Simulation summary

α-quartz SiO2(10-10) with 7.6 vicinal silanols per nm², etch step (*O)SiF3 + H2O(g) → *OH + SiF3(OH)(g) (H2O breaking the last Si-O back bond; once the site has reacted with 2 HF), 1.31 nm² cell | transition-state theory on rev-vdW-DF2//r2SCAN+rVV10 (remark: r2SCAN+rVV10 missed its lab check on barriers) | log10 of the rate of crossing the barrier in s⁻¹ (from the gas at 1 Torr, per free site, 25 °C) -7.1 | log10 of the rate of crossing the barrier in s⁻¹ (from the gas at 1 Torr, per free site, 250 °C) -3.6 | log10 of the rate of crossing the barrier in s⁻¹ (from the gas at 1 Torr, per free site, 600 °C) -1.6 | log10 of the rate constant of crossing the barrier in s⁻¹ (from the adsorbed state, 25 °C) -6.6 | log10 of the rate constant of crossing the barrier in s⁻¹ (from the adsorbed state, 250 °C) 1.3 | log10 of the rate constant of crossing the barrier in s⁻¹ (from the adsorbed state, 600 °C) 5.4
hydroxylated wurtzite ZnO(0001), with 5.6 bridging OH per nm², S atom (in SH; bonded to H, and to Zn of the surface) of the adsorbed product of the step OH* + H2S → SH* + H2O, coverage 0.92 per nm² | r2SCAN+rVV10 (remark: the slab has an unscreened polarization field; the product may have lower forms) | bond length S-H 1.34 Å | bond length S-Zn (to the surface) 2.28 Å | height above the adsorbate-free surface's top heavy atom 1.0 Å
single F atom on a freestanding 1H-WS₂ monolayer with one S vacancy in the top surface, where it lands from above | r2SCAN+rVV10 | harmonic wavenumber of the guest with the sheet held still (highest mode) 392 cm-1 | harmonic wavenumber of the guest with the sheet held still (2nd highest mode) 325 cm-1 | harmonic wavenumber of the guest with the sheet held still (3rd highest mode) 247 cm-1
monoclinic HfO₂ (P2₁/c, no. 14), (Nb(Hf)–Oᵢ) defect complex, charge -2, spin 1/2, about C1 symmetry, nucleus: O with 2 Hf at 2.02 to 2.10 Å and 1 Nb at 2.05 Å, 2.05 Å from the atom with the most spin | hybrid DFT (HSE06) | principal ¹⁷O hyperfine value (smallest in size) -6.16 MHz | principal ¹⁷O hyperfine value (middle in size) 7.27 MHz | principal ¹⁷O hyperfine value (largest in size) 7.58 MHz | core-polarization part of the isotropic ¹⁷O hyperfine coupling 2.03 MHz
Pt (Fm-3m, no. 225), Fe on Pt's site at the coherent twin boundary on (111) | DFT (r2SCAN) (remark: not checked against measurements) | segregation energy (on the site nearest the fault plane, negative if bound) 0.032 eV | segregation energy (on the lowest site near the fault, negative if bound) -0.022 eV
ordered Hf₀.₅Zr₀.₅O₂ (Pc, no. 7), (C(O)–La(Hf)) defect complex, polar orthorhombic phase, Hf and Zr in alternate (001) planes, charge -1, on the O site with 2 Hf at 2.12 to 2.24 Å and 2 Zr at 2.15 to 2.26 Å, atom: O with 1 Zr at 2.02 Å, 1 Hf at 2.05 Å and 1 La at 2.29 Å, 2.3 Å from the defect | DFT (r2SCAN) | Bader charge of O (ground state) -1.31 e | change in the Bader charge of O (from the perfect crystal) 0.01 e
Ni₂Si (Pnma, no. 62), dissolved Os, element-rich limits at μ_i = μ_i(pure element) or where a vacancy formation energy reaches zero, other compounds neglected | optB86b-vdW on r2SCAN geometries (remark: the same calculation in r2SCAN missed its lab check) | equilibrium activation energy of diffusion by Ni vacancies, from its most stable site (Ni-rich) 2.67 eV | equilibrium activation energy of diffusion by Ni vacancies, from its most stable site (Si-rich) 1.86 eV
otherwise uncovered (110) surface of GaSb, reaction C2H5* + H* → C2H6(g) (recombinative desorption) at two bonded surface atoms (Ga-C2H5 and Sb-H), 1.58 nm² slab cell | transition-state theory on rev-vdW-DF2//r2SCAN+rVV10 (remark: r2SCAN+rVV10 missed its lab check on barriers) | log10 of the rate constant of crossing the barrier in s⁻¹ (400 °C) 4.2 | log10 of the rate constant of crossing the barrier in s⁻¹ (550 °C) 5.7 | log10 of the rate constant of crossing the barrier in s⁻¹ (700 °C) 6.8
amorphous InGaZnO₄ with 6.9 OH/nm², band of the antisymmetric C-H stretch of CH2 bonded to C and O (3 modes per cell) at the reacting site after the step O-H* + Si(OEt)4 → O-Si(OEt)3* + EtOH, lateral cell size 1.2 nm² | r2SCAN+rVV10 (remark: one small patch, and a learned potential made the glass; the product may have lower forms) | mean length of the stretching bonds 1.095 Å | Cartesian force constant between the bond's two atoms (along the bond) 29.2 eV/Å²
atomic F adsorbed on Al-terminated D023-ZrAl3(110) | rev-vdW-DF2 | shortest bond from adsorbate F to surface Al 1.90 Å
wet-etch step in which HF in water breaks the W-O bond of the WO₃ cluster model WO₂(OH)-OWO₂OH, microsolvated by 4 extra waters, 1 mol/L etchant, metal binds the entering ligand first | LC-ωPBE-D3(BJ)/SMD//B3LYP-D4 (remark: this method missed its lab check; the change with temperature is unreliable; the metal has fewer neighbors than in many solids, so may react far more easily than its film; the metal may hold too few waters; ωB97M-V's barriers on metals are below measured ones; forms with a further bridge, which can be much lower, were left out) | log10 of the Eyring rate per bond in s⁻¹ (80 °C, 1 mol/L of etchant) 4.6
slab of GaN with Si₃N₄-covered polar faces, Si atom (bonded to 4 N at 1.72 to 1.94 Å; 0.0 Å from the defect's centre; 0.6 Å into the amorphous Si3N4 from the interface at the N face (000-1) of GaN) at a Si dangling bond (backed by three N) (charge +1; 0.6 Å into the amorphous Si3N4 from the interface at the N face (000-1) of GaN) in a stack | HSE06 ΔSCF (remark: atoms' shifts narrowly missed their lab check; one small model of the interface; the frozen core made Si's shifts 12% too large in test molecules) | core-level Si 2p binding-energy shift (relative to the same atom without the defect) 1.01 eV